amorphous Si₃N₄ film surface with NH₂ and NH site densities of 4.3 and 4.3 nm⁻², respectively, reaction C2H5S2* → C2H4S + S* + H* at a full inhibitor layer of 1,2-ethanedithiol (bound by ethanedithiol + NH2* → C2H5S2* + NH3; 3.4 per nm²), 1.16 nm² cell
functional: r2SCAN+rVV10
remark: its edge-sharing tetrahedra may be unusually reactive; one patch of a glass that a learned potential made; other bonds change too; the reference surface relaxed to a lower form; the slab has a lower form
product-state length of the newly formed H–N bond: 1.02 angstrom

clean TiN (100) facet, reaction thiophene → C4H3S* + H* (by C-H scission, with the H going to the surface's N), 1.16 nm² cell
functional: r2SCAN+rVV10
remark: its electronic state is in doubt
product-state length of the newly formed H–N bond: 1.03 angstrom